Calculated properties

[r2SCAN] hexagonal BaMoO3 (#194): bulk modulus = 152 GPa
[r2SCAN+rVV10] (1 -1 0)-oriented triclinic Br2CdCl3 surface (#2): surface energy = 0.2 J/m2
[r2SCAN] tetragonal AlCoMn2 (#136): shear modulus = 81 GPa, Young's modulus = 196 GPa
[r2SCAN+rVV10] (11-20)-oriented rhombohedral NO2 surface (#148): ionization energy = 7.3 eV
[r2SCAN+U] triclinic Ca4FeMg3O24Si8 (#1): energy of formation = -3.2 eV/atom
[r2SCAN+U] monoclinic BiO5V2 (#14): energy of formation = -2.2 eV/atom
[r2SCAN+rVV10] hexagonal CaTe2Y (#194): shear modulus = 31 GPa, Young's modulus = 78 GPa
[r2SCAN+rVV10] cubic Ba2O6TeZn (#225): energy of formation = -2.3 eV/atom
[r2SCAN] tetragonal Fe4MnN5 (#87): energy of formation = 0.0 eV/atom
[DFT (HSE06)] triclinic CuNi9O10 (#2): band gap of the HSE06 run from which G0W0 starts = 2.85 eV
[r2SCAN+rVV10] monoclinic LaO5SiSm (#15) (remark: 4f moments left out): net moment = 0.0 μB/atom
[r2SCAN+rVV10] monoclinic K5Te12Ti6 (#12) (remark: the magnetic order is undecided): net moment = 0.2 μB/atom
[HSE06] orthorhombic Br2FNbO (#44): calculated least direct gap = 2.40 eV
[r2SCAN] LaIrS3 (Pnma): energy of formation = -1.5 eV/atom
[r2SCAN] tetragonal Ge5Nb3 (#113): density = 7.96 g/cm³, energy above competing phases = 51 meV/atom, cohesive energy = 5.15 eV/atom, states at Fermi level = 0.43 per eV per atom
[r2SCAN] (10-11)-oriented trigonal GaLi5S4 surface (#152): surface energy = 0.3 J/m2
[r2SCAN+U] monoclinic AgCo2O4 (#10) (remark: the magnetic order is undecided): net moment = 0.0 μB/atom
[r2SCANh] CaHfS3 (Pnma): net moment = 0.0 μB/atom
[r2SCAN] hexagonal F6NbY (#194): energy of formation = -3.6 eV/atom
[HSEsol] orthorhombic Cd2HgTe3 (#44): energy of formation = -0.4 eV/atom
[r2SCAN+rVV10] monoclinic AcS3Sb (#15): calculated least direct gap = 1.81 eV
[r2SCAN] trigonal LiY (#147) (remark: the magnetic order is undecided): net moment = 0.3 μB/atom
[r2SCAN] Co4Ge (R-3m): volume = 11 Å³/atom
[r2SCAN] trigonal Mg4O5V (#164): shear modulus = 127 GPa, Young's modulus = 305 GPa